{"formula": "HfIr3B4", "sg": "#176", "case": "at the r2SCAN equilibrium geometry", "xc": "DFT-HSE06", "specific Sharvin conductance, (0001) plane [×10¹⁵ S/m²]": 0.493, "specific Sharvin conductance, (10-10) plane [×10¹⁵ S/m²]": 0.280, "specific Sharvin conductance, (11-20) plane [×10¹⁵ S/m²]": 0.278, "specific Sharvin conductance, (10-11) plane [×10¹⁵ S/m²]": 0.457}
{"formula": "full-Heusler YPd2Sn", "case": "at the r2SCAN equilibrium geometry", "xc": "DFT-PBEsol", "remark": "the lattice has imaginary phonons at 295 K in one or more functionals", "specific Sharvin conductance, (001) plane [×10¹⁵ S/m²]": 0.512, "specific Sharvin conductance, (110) plane [×10¹⁵ S/m²]": 0.533, "specific Sharvin conductance, (111) plane [×10¹⁵ S/m²]": 0.545}
{"formula": "Y3Pd2Si3", "sg": "#63", "case": "relaxed using the r2SCAN functional, a the shortest axis and c the longest", "xc": "DFT-r2SCAN", "specific Sharvin conductance, (111) plane [×10¹⁵ S/m²]": 0.261}
{"formula": "Sr2Rh", "sg": "#225", "case": "at the r2SCAN equilibrium geometry", "xc": "r²SCAN + spin-orbit coupling", "remark": "the lattice has imaginary phonons at 295 K in one or more functionals", "specific Sharvin conductance, (001) plane [×10¹⁵ S/m²]": 0.413, "specific Sharvin conductance, (110) plane [×10¹⁵ S/m²]": 0.449, "specific Sharvin conductance, (111) plane [×10¹⁵ S/m²]": 0.470}
{"formula": "LaRhIn5", "sg": "#123", "case": "at the r2SCAN equilibrium geometry", "xc": "r²SCAN + spin-orbit coupling", "specific Sharvin conductance, (001) plane [×10¹⁵ S/m²]": 0.326, "specific Sharvin conductance, (100) plane [×10¹⁵ S/m²]": 0.409, "specific Sharvin conductance, (110) plane [×10¹⁵ S/m²]": 0.442, "specific Sharvin conductance, (101) plane [×10¹⁵ S/m²]": 0.399, "specific Sharvin conductance, (111) plane [×10¹⁵ S/m²]": 0.422}
{"formula": "SrPtGe3", "sg": "#107", "case": "at the r2SCAN equilibrium geometry", "xc": "r²SCAN + spin-orbit coupling", "specific Sharvin conductance, (001) plane [×10¹⁵ S/m²]": 0.349, "specific Sharvin conductance, (100) plane [×10¹⁵ S/m²]": 0.418, "specific Sharvin conductance, (110) plane [×10¹⁵ S/m²]": 0.402, "specific Sharvin conductance, (101) plane [×10¹⁵ S/m²]": 0.413, "specific Sharvin conductance, (111) plane [×10¹⁵ S/m²]": 0.402}
{"formula": "PtAg3", "sg": "#221", "xc": "RPBE", "remark": "not checked against measurements", "specific Sharvin conductance, (001) plane [×10¹⁵ S/m²]": 0.660, "specific Sharvin conductance, (110) plane [×10¹⁵ S/m²]": 0.692, "specific Sharvin conductance, (111) plane [×10¹⁵ S/m²]": 0.680, "orientation-averaged ballistic conductance per unit area [×10¹⁵ S/m²]": 0.671}
{"formula": "fcc elemental lead", "xc": "TASK", "remark": "not checked against measurements; the lattice has imaginary phonons at 295 K in one or more functionals", "specific Sharvin conductance, (001) plane [×10¹⁵ S/m²]": 0.948, "specific Sharvin conductance, (110) plane [×10¹⁵ S/m²]": 0.858, "specific Sharvin conductance, (111) plane [×10¹⁵ S/m²]": 0.906, "orientation-averaged ballistic conductance per unit area [×10¹⁵ S/m²]": 0.905}
{"formula": "HfWSi", "sg": "#62", "case": "r²SCAN meta-GGA geometry, axes labelled c, a, b from longest to shortest", "xc": "r²SCAN + spin-orbit coupling", "specific Sharvin conductance, (001) plane [×10¹⁵ S/m²]": 0.290, "specific Sharvin conductance, (100) plane [×10¹⁵ S/m²]": 0.325, "specific Sharvin conductance, (010) plane [×10¹⁵ S/m²]": 0.249, "specific Sharvin conductance, (110) plane [×10¹⁵ S/m²]": 0.266, "specific Sharvin conductance, (101) plane [×10¹⁵ S/m²]": 0.307, "specific Sharvin conductance, (011) plane [×10¹⁵ S/m²]": 0.250}
{"formula": "Ca2Pd2Ge", "sg": "#43", "case": "r2SCAN-relaxed structure, c < a < b", "xc": "LAK", "specific Sharvin conductance, (001) plane [×10¹⁵ S/m²]": 0.0634, "specific Sharvin conductance, (100) plane [×10¹⁵ S/m²]": 0.112, "specific Sharvin conductance, (010) plane [×10¹⁵ S/m²]": 0.124, "specific Sharvin conductance, (110) plane [×10¹⁵ S/m²]": 0.120, "specific Sharvin conductance, (101) plane [×10¹⁵ S/m²]": 0.0785, "specific Sharvin conductance, (011) plane [×10¹⁵ S/m²]": 0.0742}
{"formula": "Rh5Ga2As", "sg": "#55", "case": "r2SCAN-relaxed structure, c < a < b", "xc": "r²SCAN + spin-orbit coupling", "specific Sharvin conductance, (111) plane [×10¹⁵ S/m²]": 0.433}
{"formula": "Pt2NiGe", "sg": "#69", "case": "relaxed using the r2SCAN functional, a the shortest axis and c the longest", "xc": "DFT-r2SCAN", "specific Sharvin conductance, (001) plane [×10¹⁵ S/m²]": 0.151, "specific Sharvin conductance, (100) plane [×10¹⁵ S/m²]": 0.136, "specific Sharvin conductance, (010) plane [×10¹⁵ S/m²]": 0.164, "specific Sharvin conductance, (110) plane [×10¹⁵ S/m²]": 0.163, "specific Sharvin conductance, (101) plane [×10¹⁵ S/m²]": 0.154, "specific Sharvin conductance, (011) plane [×10¹⁵ S/m²]": 0.164}
{"formula": "C11b TaNi2", "case": "at the r2SCAN equilibrium geometry", "xc": "DFT-PBEsol", "remark": "the lattice has imaginary phonons at 295 K in one or more functionals", "specific Sharvin conductance, (001) plane [×10¹⁵ S/m²]": 0.516, "specific Sharvin conductance, (100) plane [×10¹⁵ S/m²]": 0.572, "specific Sharvin conductance, (110) plane [×10¹⁵ S/m²]": 0.627, "specific Sharvin conductance, (101) plane [×10¹⁵ S/m²]": 0.570, "specific Sharvin conductance, (111) plane [×10¹⁵ S/m²]": 0.620}
{"formula": "L21 ScNi2Sn", "case": "at the r2SCAN equilibrium geometry", "xc": "LAK", "specific Sharvin conductance, (001) plane [×10¹⁵ S/m²]": 0.498, "specific Sharvin conductance, (110) plane [×10¹⁵ S/m²]": 0.562, "specific Sharvin conductance, (111) plane [×10¹⁵ S/m²]": 0.594}
{"formula": "YNiGa4", "sg": "#63", "case": "relaxed using the r2SCAN functional, a the shortest axis and b the longest", "xc": "DFT-PBEsol", "specific Sharvin conductance, (001) plane [×10¹⁵ S/m²]": 0.518, "specific Sharvin conductance, (100) plane [×10¹⁵ S/m²]": 0.535, "specific Sharvin conductance, (010) plane [×10¹⁵ S/m²]": 0.371, "specific Sharvin conductance, (110) plane [×10¹⁵ S/m²]": 0.524, "specific Sharvin conductance, (101) plane [×10¹⁵ S/m²]": 0.523, "specific Sharvin conductance, (011) plane [×10¹⁵ S/m²]": 0.492}
{"formula": "Li7Sn2", "sg": "#65", "case": "r2SCAN-relaxed structure, c < a < b", "xc": "DFT-PBEsol", "specific Sharvin conductance, (111) plane [×10¹⁵ S/m²]": 0.214}